Calculated properties

| formula | space group | theory | remark | DOS within ~0.4 eV of EF [states/eV per atom] |
|---|---|---|---|---|
| PdAu8Zn6 | No. 148 | r2SCAN | doubtful | 0.270 |
| SrAg2BiF8 | P-1 | HSE06 | doubtful: the average over energy may be far from the value at the Fermi level itself, and can even change the other way | 0.386 |
| SnSi3C2Ge2 | No. 42 | PBEsol | - | 0.260 |
| TiMo3Se3Te5 | No. 1 | TASK | - | 0.382 |